DFT results

diamond(001)-2×1 with the rest of the surface covered by H, reaction H(g) + CH3* → CH4(g) (abstraction by a radical) at a surface C atom, a neighbouring C bears H, 1.01 nm² cell by r²SCAN+rVV10 => transition-state interatomic distance of the H–C bond made in the reaction 1.45 Å, TS bond length of the C–C bond that is cleaved 1.88 Å, lower-bound estimate of the transition structure's imaginary frequency 1290 1/cm
β-Si3N4(0001) functionalized with 6.0 NH2 and 6.0 NH per square nanometer, reaction N-H* + Y(MeCp)3 → N-Y(MeCp)2* + MeCpH (first ligand exchange), 1.50 nm² cell by r²SCAN+rVV10 => TS bond length of the new H-C bond 1.27 Å, TS bond length of the new Y-N bond 2.45 Å, saddle-point distance R(N···H) of the bond broken in the reaction 1.64 Å, Y-C distance at the transition state (a bond that the reaction breaks, shortest of 5) 2.75 Å, Y-C distance at the transition state (a bond that the reaction breaks, longest of 5) 3.09 Å, lower bound on the imaginary barrier frequency ω‡ 597 1/cm